DFT results

## WMoO6, 2D slab, ε_biax = -1.5% in plane
PBE results
remark: doubtful
conduction band minimum below the vacuum level: 6.93 eV

## Sc2InGaSe6 (space group P-3m1, trigonal)
PBE results
D_calc: 4.667 g cm⁻³
mean nearest-neighbor separation: 2.669 Å
unit-cell edge length a: 4.341 Å
c-axis lattice parameter: 16.32 Å
average distance from the Se site to the atoms in its nearest-neighbour shell: 2.731 Å

## Ga4PAs3 (space group Pmm2), on the lattice of Al4PAs3
PBE results
lowest zone-centre optic mode frequency (negative when imaginary): 72.24 1/cm

## TiHfCN (space group I-4m2, tetragonal)
MS2 results
remark: doubtful: it includes the strain energy of another functional's geometry
heat of formation: -1.40 eV per atom